{"formula": "Re2Hf13Te10", "sg": "I4", "case": "dopants on mutually distant sites", "xc": "TM", "remark": "doubtful: it includes the strain energy of another functional's geometry", "defect pairing energy (negative when pairing is favourable) [eV]": 1.149}